First-principles data

| Formula | System | Method | Minimum Cl-Mo distance [Å] | Bader partial charge on the Cl solute [e] | Segregation-induced normal expansion of the grain boundary, relative to the undecorated boundary [Å] |
|---|---|---|---|---|---|
| Cl at the Σ3 [1-10] symmetric tilt grain boundary with (111) boundary plane in bcc Mo | solute in place of Mo, solute density per area 1.45 nm⁻² | r2SCAN | 2.34 | -0.94 | -0.09 |